DFT results

formula	symmetry	functional	result
C5H9O4PS	Pna21	r²SCAN+rVV10	EFG Vzz (P) -6.63 ×10²¹ V/m²; electric field gradient asymmetry η at the phosphorus nucleus 0.08; EFG Vzz (S) 18.2 ×10²¹ V/m²; electric field gradient asymmetry η at the sulfur nucleus 0.01; S quadrupolar coupling constant CQ (absolute value) 30.6 MHz; highest nuclear quadrupole resonance frequency of sulfur 15.3 MHz
Li4TiTcO6	C2	r2SCAN	minimum Ti–O interatomic distance 1.96 angstrom; minimum Tc–O interatomic distance 2.01 angstrom; minimum Li–O interatomic distance 2.06 angstrom
CoFeBrCl4	C2/m	r²SCAN+U+rVV10 shifted to the HSE06 gap	refractive index in the long-wavelength limit 1.88; high-frequency dielectric constant 3.55; index of refraction n for 589 nm light 2.03; static electronic birefringence 0.113; optical birefringence at 589 nm 0.191; direct absorption edge (α = 1 μm⁻¹) 2.39 eV
weberite-type La3TaO7	Cmcm	r2SCAN	electron effective mass 1.80 m_0
RbK3Na2Bi2	P3m1	r²SCAN+rVV10	minimum Na–Bi interatomic distance 3.30 angstrom; minimum K–K interatomic distance 3.68 angstrom; minimum K–Bi interatomic distance 3.70 angstrom; minimum Rb–K interatomic distance 3.72 angstrom
Pb2TeI2	P-3m1	r²SCAN+rVV10	hull distance 8 meV per atom; cohesive energy of the solid 2.95 eV/atom; ρ_calc 6.74 g cm⁻³; DFT+SOC formation energy -0.537 eV/atom
CaNbSbO6	P-31c	r2SCAN	electron effective mass 1.00 m_0
Ca2CoSi2	C2/m	r2SCAN	average QTAIM atomic volume of Ca 14.2 Å^3; average QTAIM atomic volume of Co 17.6 Å^3; average QTAIM atomic volume of Si 26.7 Å^3